crystal  space group  method  remark  result
Ti6ZnAl5  Cmmm, no. 65  r²SCAN  -  product of resistivity and electron mean free path along the least favourable axis 26.7 ×10⁻¹⁶ Ω m²
C16H18O8Zn  C2, no. 5  r2SCAN+rVV10  -  distance to the convex hull 170 meV per atom; cohesive energy 4.87 eV atom⁻¹; mass density 1.77 g/cm^3
La2Ag3AuGa4  P-4m2, no. 115  r²SCAN  -  spectral extent of optical hyperbolicity 0.00 eV; mean imaginary dielectric constant ε₂ due to interband transitions at wavelengths of 800 to 2500 nm 32
Sb2(SO4)3  R-3c  r²SCAN  -  electron band mass 1.50 m_0
La2NiHfS5  Cmc21, no. 36  r²SCAN  -  S 3p electron count per atom (filled states) 4.6; E_F-referenced center of mass of the occupied S 3p partial DOS -4.12 eV
TlCrO4Br  C2/m, no. 12  r²SCAN  -  minimum Cr–O interatomic distance 1.63 Å; minimum Tl–O interatomic distance 2.22 Å; minimum Tl–Br interatomic distance 2.70 Å
KMoH2Br8  P-1, no. 2  r2SCAN+U+rVV10  -  atomic volume 28.7 Å3/atom
Ag2TiSnS4  Pmn21, no. 31  r²SCAN  -  average partial charge on silver by Bader partitioning 0.46 e; average partial charge on titanium by Bader partitioning 1.78 e; average partial charge on tin by Bader partitioning 1.13 e; average partial charge on sulfur by Bader partitioning -0.96 e
Ba2Zn3Sn  Fmmm, no. 69  r²SCAN  -  second-order elastic constant C11 65.9 GPa; second-order elastic constant C12 26.5 GPa; second-order elastic constant C13 20.8 GPa; second-order elastic constant C22 45.9 GPa; second-order elastic constant C23 22.6 GPa; second-order elastic constant C33 69.4 GPa
Ni2PdAl2  P4/mbm, no. 127  r²SCAN  -  spectral extent of optical hyperbolicity 0.00 eV; mean imaginary dielectric constant ε₂ due to interband transitions at wavelengths of 800 to 2500 nm 27
EuAuSb  P63/mmc, no. 194  r2SCAN+rVV10  -  D(E_F) with spin-orbit interaction 0.23 per eV per atom
CaLa5Se6  C2/m, no. 12  r2SCAN+rVV10  -  G-modulus 36.3 GPa; Young's modulus 93.3 GPa; Poisson's ratio 0.28; mass density 6.04 g/cm^3; K 71.7 GPa; elastic anisotropy (universal index) 2.6
CdNi(SO4)2  P-3m1, no. 164  r2SCAN+U shifted to the HSE06 gap  -  n_⊥c (λ = 589 nm) 1.70; index of refraction for c-polarized light (589 nm) 1.73
Ti3Nb3Sb2  Pmm2, no. 25  r²SCAN  metallic, and in good metals electrons carry most of the heat  B/G 3.56; longitudinal sound velocity v_L 5.14 km/s; S-wave velocity V_S 2.32 km/s; average sound velocity 2.62 km/s; Θ_D 297 K; minimum lattice thermal conductivity κ_min 0.79 W/mK
Ta5CuS  F-43m, no. 216  r²SCAN  -  colour parameter L* 76; CIELAB red-green coordinate a* 1; b* coordinate in CIELAB colour space 0.00; colour coordinate C* (CIELAB) 1
C10H10CoI  Cmcm, no. 63  r2SCAN+rVV10  -  second-order elastic constant C11 24.8 GPa; second-order elastic constant C12 4.5 GPa; second-order elastic constant C13 3.9 GPa; second-order elastic constant C22 26.9 GPa; second-order elastic constant C23 5.7 GPa; second-order elastic constant C33 19.5 GPa